| Formula | Space group | System | Functional | Result | expt. |
|---|---|---|---|---|---|
| Rb3SbF6 | R3 | +1% biaxial strain in the (0001) plane | mBJ | computed smallest direct gap 6.061 eV | - |
| Ge-III | - | - | revPBE0 | computed smallest direct gap 1.622 eV; median energy of the optical transitions 3.558 eV | - |
| bismuthinite (Bi2S3) | Pnma, orthorhombic | at 6 gigapascals | HSE06+D3(BJ) | computed smallest direct gap 1.662 eV | Bi2S3 (Pnma): smallest direct gap 1.7 eV (electrodeposited film) |
| monoclinic Sn2GeTe3 | C2/c, monoclinic | - | HSE06 hybrid DFT | computed smallest direct gap 0.222 eV | - |